Computed values

Task: estimate the PET-OMat-S (machine-learned potential) result for the Sn₂GeSi(010) surface [Ama2, orthorhombic] (12.1 Å film, hydrogen-capped) (remark: doubtful: the cell's symmetry or starting geometry may have kept it from a lower structure).
Answer: surface energy relative to the bulk and H2 molecules 0.397 J/m²

Q: What does DFT (LDA) give for the (110) surface of Si [P21/m] (9.7 Å film, hydrogen-capped) (remark: doubtful: it includes the strain energy of another functional's geometry)?
A: The surface energy relative to the bulk and H2 molecules is 0.044 J/m².

Task: estimate the vdW-DF3-opt2 result for the SnGe₂(110) surface [Imma, orthorhombic] (9.9 Å film, hydrogen-capped) (remark: doubtful: it includes the strain energy of another functional's geometry).
Answer: surface energy relative to the bulk and H2 molecules 0.503 J/m²

Task: estimate the SevenNet-l3i5 (machine-learned potential) result for the (10-10) surface of SiSn [P-3m1] (14.7 Å film, hydrogen-capped).
Answer: surface energy relative to the bulk and H2 molecules 0.458 J/m²

Q: What does WC give for the (100) surface of Ge5Si [P21/m] (13.8 Å film, hydrogen-capped) (remark: doubtful: it includes the strain energy of another functional's geometry)?
A: The surface energy relative to the bulk and H2 molecules is 0.516 J/m².

Task: estimate the DFT-HSE06 result for the SnSiGe₂(010) surface [Pmc2₁, orthorhombic] (7.1 Å film, hydrogen-capped) (remark: doubtful: it includes the strain energy of another functional's geometry).
Answer: surface energy relative to the bulk and H2 molecules 0.335 J/m²

Q: What does r2SCAN+rVV10 give for the GeSi₅(001) surface [P2/c, monoclinic] (12.3 Å film, hydrogen-capped) (remark: doubtful: the cells may differ in a second way, such as a distortion that only some of them made, so their differences needn't come from the stated change)?
A: The surface energy relative to the bulk and H2 molecules is 0.423 J/m².

Task: estimate the PET-MAD-S 1.6 (machine-learned potential) result for the SnGe₃(112̄0) surface [R3m, rhombohedral] (8.3 Å film, hydrogen-capped).
Answer: surface energy relative to the bulk and H2 molecules 0.428 J/m²

Task: estimate the vdW-DF2 result for the (010) surface of SnGe5 [P21/m] (6.2 Å film, hydrogen-capped) (remark: doubtful: it includes the strain energy of another functional's geometry).
Answer: surface energy relative to the bulk and H2 molecules 0.448 J/m²

Q: What does vdW-DF2 give for the (010) surface of Si3Ge2Sn [Cm] (6.0 Å film, hydrogen-capped) (remark: doubtful: it includes the strain energy of another functional's geometry)?
A: The surface energy relative to the bulk and H2 molecules is 0.241 J/m².

Task: estimate the MACE-MPA-0 (machine-learned potential) result for the SnGe(101̄1) surface [P6₃/mmc, hexagonal] (10.9 Å film, hydrogen-capped).
Answer: surface energy relative to the bulk and H2 molecules 0.343 J/m²